| Compound | Space group | Case | Theory | Energy of formation [eV] |
|---|---|---|---|---|
| NbZn$_2$Ga | #123 | neutral Ga-on-Nb antisite (Ga$_\text{Nb}$), 32 atoms per supercell, pure elements as reference | PET-MAD-S 1.6 (machine-learned potential) | 2.49 |
| NaSrTa$_2$O$_6$ | #65 | neutral vacancy on the O sublattice (V$_\text{O}$) (site 1 of 3), 30 atoms per supercell, pure elements as reference | DFT (r2SCAN) | 6.95 |
| Hf$_2$PdNiSi$_4$ | #6 | neutral Ni-on-Pd antisite (Ni$_\text{Pd}$), 32 atoms per supercell, pure elements as reference | DFT (r2SCAN) | 0.26 |
| NaCdSbS$_3$ | #15 | neutral vacancy on the S sublattice (V$_\text{S}$) (4-fold site), 24 atoms per supercell, pure elements as reference | DFT (r2SCAN) | 1.97 |